First-principles data

Bi3GeMoO12V(100) surface (#43); r2SCAN; surface energy: 0.6 J/m2
Al3AsGaSb3(210) surface (#31); r2SCAN+rVV10; surface energy: 0.7 J/m2
Co20TaSe42 (cobalt tantalum selenide) (#148), (10-11) slab, no spin; r2SCAN+rVV10; surface energy: 0.8 J/m2
TiVGe (titanium vanadium germanide) (#129), (112) slab; r2SCAN; surface energy: 2.2 J/m2
CsGaHf6Si9Te2(110) surface (#115); r2SCAN+rVV10; surface energy: 1.6 J/m2
Na3Be2ZnP3 (sodium beryllium zinc phosphide) (#189), (0001) slab; r2SCAN; surface energy: 0.6 J/m2
Ba2Ta2O7 (barium tantalum oxide) (#71), (100) slab; r2SCAN; surface energy: 0.8 J/m2
Li-Ti-Os compound Li5Ti7Os6 (#123), (001) slab; r2SCAN+rVV10; surface energy: 0.5 J/m2
SrZnSi (strontium zinc silicide) (#194), (10-13) slab; r2SCAN; surface energy: 1.0 J/m2
MgZr3N (Pm-3m), (111) surface; r2SCAN; surface energy: 1.9 J/m2
TiMoN2 (titanium molybdenum nitride) (#194), (10-11) slab; r2SCAN; surface energy: 1.1 J/m2
monoclinic zirconium(IV) molybdate(22-1) surface (#15); r2SCAN (remark: perhaps lowered by a distortion); surface energy: 0.6 J/m2